Calculated properties

Ge(111) with a single hydrogen atom chemisorbed on each first-layer germanium atom, etch step (*Ge)3GeCl + HCl(g) → (*Ge)2GeCl2 + *GeH (HCl breaking the Ge-Ge back bond), periodic slab with a lateral area of 1.25 nm² by r2SCAN+rVV10 => Ge-Cl distance at the transition state (a bond that the reaction forms) 3.05 Å, Ge-H distance at the transition state (a bond that the reaction forms) 1.76 Å, scissile Cl–H bond length in the transition structure 2.04 Å, TS bond distance of the Ge–Ge bond cleaved in the reaction 2.96 Å, lower bound for the imaginary wavenumber at the transition state 393 cm^-1